DFT results

TmAl2Ge2 (P-3m1), (0001) surface | r2SCAN | WF 4.1 eV
MgNi14In4SbN4 (P21/m, No. 11), (001) surface plane, treated as non-magnetic | r2SCAN | WF 4.3 eV
Pt6Cu3H (Pmmn, No. 59), (031) surface plane | r2SCAN | WF 5.4 eV
KNb4O4N (P4/mmm), (001) surface | r2SCAN | WF 1.8 eV
Ti4Re3Pd (P4/mmm, No. 123), (312) surface plane | r2SCAN | WF 3.9 eV
Zr3Sb (P42/n, No. 86), (110) surface plane | PBEsol | WF 3.6 eV
Ti3Rh2Au2 (I4/mmm, No. 139), (001) surface plane | r2SCAN | WF 4.2 eV
Ta2PtSe7 (C2/m, No. 12), (201) surface plane | r²SCAN+rVV10 | WF 5.4 eV
Li2Sc6Sb3Te6 (C2/m, No. 12), (001) surface plane | r2SCAN | WF 4.0 eV
HfTe4 (P4/nbm, No. 125), (001) surface plane | r²SCAN+rVV10 | WF 4.9 eV
Lu4Hf6Ga2N5 (C2/m), (20-1) surface | PBEsol | WF 3.9 eV
Co6Ir2Ga7Al2 (P-3m1, No. 164), (0001) surface plane, treated as non-magnetic | PBEsol | WF 4.7 eV